At the r2SCAN meta-GGA level, a neutral Al monovacancy (11-fold site) in Pt2Al3 (space group P-3m1) (-0.8% biaxial (0001) strain, 45-atom supercell, Al-rich conditions) (remark: doubtful: it includes the strain energy of another functional's geometry) shows a formation energy E_f of 2.82 eV.